DFT results

HSE06 run on 4H-silicon carbide (No. 186), Li_{C} defect, 4H polytype, quasi-cubic (k) C site, charge -1, Li relaxed off the site, like an interstitial beside a vacancy (remark: from a small supercell, whose images affect the defect strongly) finished: distance from Li to C (the nearest C among the neighbors of Li and of its starting site) = 1.99 Å, stretching force constant between Li and C (the nearest C among the neighbors of Li and of its starting site) = 3.0 eV/Å², distance from Li to C (the 2nd to 3rd nearest C among the neighbors of Li and of its starting site) = 2.03 Å, stretching force constant between Li and C (the 2nd to 3rd nearest C among the neighbors of Li and of its starting site) = 2.1 eV/Å², distance from Li to Si (the 2 nearest Si among the neighbors of Li and of its starting site) = 2.16 Å, stretching force constant between Li and Si (the 2 nearest Si among the neighbors of Li and of its starting site) = 6.3 eV/Å²